free-standing (112) slab of tetragonal (P42/nmc) HfO2 with 8 cation layers, indexed on a 3.6 × 3.6 × 5.2 Å cell, with 3 H2O taken up on each face per 36 Å² cell by r2SCAN+rVV10 (remark: not checked against measurements; it may have no barrier to the lower form; only metastable) → surface stress along the 5.04 Å cell edge (tensile positive) -1.80 N/m, diagonal component of the surface stress tensor perpendicular to the 5.04 Å lattice vector (tension taken as positive) 1.05 N/m, shear surface stress along the 5.04 Å cell edge (absolute value) 0.67 N/m